- AuAg₂₄Sr₇F₄₈ (Cmm2): r2SCAN meta-GGA D_calc 5.29 g cm⁻³, energy relative to competing phases 72 meV atom⁻¹, cohesive energy (E_coh) 3.55 eV per atom
- ordered CdTe₀.₅Se₀.₂₅S₀.₂₅ (R3m): r2SCAN+rVV10 D_calc 5.56 g cm⁻³, energy relative to competing phases 36 meV atom⁻¹, cohesive energy (E_coh) 2.60 eV per atom
- Sc₂As (P4/nmm): r2SCAN meta-GGA D_calc 4.59 g cm⁻³, energy relative to competing phases 2 meV atom⁻¹, cohesive energy (E_coh) 4.75 eV per atom, Fermi-level density of states 0.59 per eV per atom
- 9R-BaRuO3 (R-3m): DFT (PBEsol) D_calc 7.10 g cm⁻³, energy relative to competing phases -25 meV atom⁻¹, Fermi-level density of states 0.47 per eV per atom